DFT results

At the r2SCAN level, the Σ51 (551)[1-10] symmetric tilt grain boundary in rock-salt ZrN shows a maximum interstitial hole radius (hole center to nearest nucleus) of 2.19 Å.
According to optB88-vdW//rev-vdW-DF2, C$_2$H$_5$-covered Al-terminated Al$_3$Ta(110) (1.4 nm² cell) (remark: not checked against measurements; may be far too high, as forms that rebuild the surface were set aside) has an average formation energy per adsorbate with respect to CH$_4$ and H$_2$ gases, 8.6 adsorbates/nm² of 1.61 eV.
At the harmonic transition-state theory on RPBE//rev-vdW-DF2 level, the reaction Ir(MeCp)(chd)* + H* → Ir(chd)* + MeCpH* on Ir(111) (MeCpH: 1-methylcyclopentadiene, chd: 1,3-cyclohexadiene) (remark: only an estimate, as no saddle converged) shows a log10 of the forward rate constant in s⁻¹ at 200 °C, per site at unit coverages of 2.6, a log10 of the forward rate constant in s⁻¹ at 300 °C, per site at unit coverages of 4.3, a log10 of the forward rate constant in s⁻¹ at 400 °C, per site at unit coverages of 5.6 and a base-10 logarithm of the per-site reverse rate constant in s⁻¹ at 300 °C and unit coverages of -11.6.
At the r²SCAN on HSE06 geometries level, the Mg–vacancy complex (MgZn–VZn) in wurtzite ZnO (charge +1, spin 3/2, about Cs symmetry, nucleus: Zn with 4 O at 1.94 to 2.00 Å, 2.0 Å from the atom with the most spin, mean of 2 alike, the lower in isotropic coupling's size of 2 such) shows a ⁶⁷Zn quadrupolar coupling constant C$_Q$ of 12.9 MHz and an integrated spin magnetization in the atom's Voronoi volume of 0.013 electrons.
At the vdW-DF2 level, tBuOH adsorbed on Ru(0001), with a quarter layer of O in hcp hollows (2×2) (coverage 0.99 per nm², intact) shows a length of the shortest adsorbate-to-surface O-Ru bond of 2.37 Å.
At the r²SCAN ΔSCF on r²SCAN+rVV10 geometries level, a Si atom (in F3Si; bonded to 3 F, and to C of the surface) of reacted SiF4 (split into CH3F3Si (with CH3 from the slab, with no bond to the surface) and F (on Si)) on SiO$_2$(101) (α-cristobalite, OSiMe3: 2.4 nm⁻², OH: 2.4 nm⁻²) (coverage 0.61 per nm²) (remark: not checked against measurements; one of several forms of this termination; other products may be lower) shows a Si 2p3/2 chemical shift referenced to the silicon atom bonded to 4 F in the free SiF$_4$ molecule of -3.11 eV, a Si 2p3/2 CLS in the initial-state approximation, relative to Si bonded to 4 F in an isolated SiF$_4$ molecule of -1.69 eV and a final-state effect on the Si 2p3/2 core-electron binding energy shift from Si bonded to 4 F in gaseous SiF$_4$ of -1.42 eV.
At the rev-vdW-DF2 level, atomic H adsorbed on Ni-terminated δ-Ni2Si(100) (axes b < a < c) shows a d(H_ads–Ni_surf), shortest of 1.64 Å.
At the HSE06 level, Al on Si's site next to interstitial Fe in diamond cubic Si (Fd-3m) (in its lowest form at each charge) shows a hydrostatic strain-induced shift in formation energy for charge state q = 0 at ΔV/V = -1.5% of 87 meV, a hydrostatic strain-induced shift in formation energy for charge state q = 0 at ΔV/V = +1.5% of -84 meV, a formation energy relative to the unstrained crystal at -2% biaxial strain in the (001) plane, most stable orientation, defect charge 0 of 138 meV, a formation energy relative to the unstrained crystal at +2% biaxial strain in the (001) plane, most stable orientation, defect charge 0 of -147 meV, a change in defect formation energy at -1% strain under uniaxial stress along [110] for charge state 0, most favorable orientation of 21 meV and a change in defect formation energy at +1% strain under uniaxial stress along [110] for charge state 0, most favorable orientation of -45 meV.